Calculated properties

* monoclinic VO2F (#9), at 600 K: r2SCAN meta-GGA third-order force as a percentage of the second-order force for classical thermal displacements 21, percent 4-phonon contribution to τ⁻¹ of heat-carrying phonons 18, percentage of κ_lat carried by phonon coherences 27
* monoclinic Sr2YZrO6 (#14): r2SCAN meta-GGA 1D u_rms(Sr) at 0 K 0.044 angstrom, 1D u_rms(Y) at 0 K 0.037 angstrom, 1D u_rms(Zr) at 0 K 0.040 angstrom, 1D u_rms(O) at 0 K 0.065 angstrom
* trigonal Ca10(PO4)6S (#147): r2SCAN meta-GGA √⟨u_c²⟩ of Ca at 298 K 0.082 angstrom, Ca RMS displacement ⊥ c at 298 K 0.097 angstrom, √⟨u_c²⟩ of P at 298 K 0.072 angstrom, P RMS displacement ⊥ c at 298 K 0.074 angstrom, √⟨u_c²⟩ of O at 298 K 0.104 angstrom, O RMS displacement ⊥ c at 298 K 0.110 angstrom
* triclinic VWO4 (#2): r²SCAN+U r.m.s. amplitude of vibration of vanadium parallel to the a axis at 298 K 0.060 angstrom, rms displacement u_rms of V along [010] at T = 298 K 0.057 angstrom, √⟨u_c²⟩ of V at 298 K 0.060 angstrom, r.m.s. amplitude of vibration of tungsten parallel to the a axis at 298 K 0.055 angstrom, rms displacement u_rms of W along [010] at T = 298 K 0.052 angstrom, √⟨u_c²⟩ of W at 298 K 0.053 angstrom
* BiPtSbO6 (P-31c), holes: HSE06 with spin–orbit coupling thermopower S with 1e+18 carriers/cm³ at 600 K 727 μV/K, thermopower S with 1e+19 carriers/cm³ at 600 K 529 μV/K, thermopower S with 1e+20 carriers/cm³ at 600 K 330 μV/K, thermopower S with 1e+21 carriers/cm³ at 600 K 130 μV/K
* orthorhombic ZnPt3O6 (#65): HSE06 hybrid DFT high-frequency relative permittivity 8.06, RI 2.84, optical birefringence 0.421, electronic zero-frequency reflectivity R(0) 0.230, high-frequency polarizability α_∞ 18.8 Å³ per formula unit
* monoclinic Na2Sb2(C2O4)F6 (#15): r2SCAN meta-GGA (remark: without LO-TO splitting) highest phonon wavenumber at q = 0 (without LO–TO splitting) 1611 1/cm
* trigonal SrAlIO6 (#163), at 300 K: r2SCAN meta-GGA κ_L along a 10 W m⁻¹ K⁻¹, κ_lat (b axis) 10 W m⁻¹ K⁻¹, κ_ph ∥ c 5.3 W m⁻¹ K⁻¹